[LDA on r²SCAN+rVV10 geometries] freestanding anatase (I41/amd) TiO₂ (100) slab with 8 cation layers, clean surface (remark: not checked against measurements; these methods wrongly put other TiO2 phases below rutile): excess energy over the rutile-type (P42/mnm) bulk crystal = 218.6 meV per cation, E_rel of the parent bulk (ref. bulk rutile, P42/mnm) = -35.8 meV per cation